DFT results

At the HSE level, RbAgC₂ (space group P4₂/mmc, tetragonal) shows a ρ_calc of 3.182 g/cm^3, a mean nearest-neighbour distance of 1.971 Å, a unit-cell parameter a of 5.274 Å, a c-axis length of 8.158 Å and an average distance from the Ag site to its 2 nearest neighbors of 2.018 Å.

According to GGA-PBEsol, rock-salt ErP (+1.2% (110) biaxial strain) (remark: not the ground state) has a ρ_calc of 7.591 g/cm^3, a mean nearest-neighbour distance of 2.778 Å, a shortest center-to-vertex distance in the Er coordination polyhedron of 2.778 Å, a distance from erbium to the furthest atom in its first coordination sphere of 2.811 Å and a lattice strain Δd/d0 of the (110) planes of -1.197 %. As measured, unstrained ErP (Fm-3m) has a density of 7.472 g/cm³ (X-ray).

According to r²SCAN, CaRhO₆Br (space group P312, trigonal) has a ρ_calc of 4.749 g/cm^3, a mean nearest-neighbour distance of 1.938 Å, a unit-cell parameter a of 5.068 Å, a c-axis length of 5.013 Å and an average distance from the Ca site to its 6 nearest neighbors of 2.361 Å.

At the r²SCAN level, V₃W₄ (space group R3̄, rhombohedral) shows a ρ_calc of 14.34 g/cm^3, a mean nearest-neighbour distance of 2.651 Å, a unit-cell parameter a of 11.52 Å, a c-axis length of 5.366 Å and an average distance from the W site to its 8 nearest neighbors of 2.675 Å.

At the GGA-PBEsol level, Ru₂Ni₃ (space group Immm, orthorhombic) shows a ρ_calc of 10.82 g/cm^3, a mean nearest-neighbour distance of 2.522 Å, a unit-cell parameter a of 2.555 Å, a cell parameter along the b axis of 3.597 Å, a c-axis length of 12.63 Å and an average distance from the Ru site to its 12 nearest neighbors of 2.541 Å.

According to r²SCAN, SrCd₂Pt (space group Cmcm, orthorhombic) has a ρ_calc of 8.781 g/cm^3, a mean nearest-neighbour distance of 2.889 Å, a unit-cell parameter a of 4.451 Å, a cell parameter along the b axis of 10.68 Å, a c-axis length of 8.079 Å and an average distance from the Cd site to its 6 nearest neighbors of 3.020 Å.

According to r²SCAN+rVV10, H4ZnO2F2 (space group C2/m) has a ρ_calc of 3.224 g/cm^3, a mean nearest-neighbour distance of 1.247 Å, a unit-cell parameter a of 6.253 Å, a cell parameter along the b axis of 7.525 Å, a c-axis length of 3.110 Å and a conventional-cell β of 101.1 °.

According to HSE, cristobalite-type GeO₂ (space group P4₁2₁2, tetragonal) has a ρ_calc of 3.709 g/cm^3, a mean nearest-neighbour distance of 1.738 Å, a unit-cell parameter a of 5.092 Å, a c-axis length of 7.228 Å and an average distance from the Ge site to its 4 nearest neighbors of 1.740 Å. In the lab, it shows a = 4.99, c = 7.06 Å (α-cristobalite type). In the lab, GeO2 (α, tetragonal, P42/mnm) shows a density of 6.239 g/cm³ (293 K).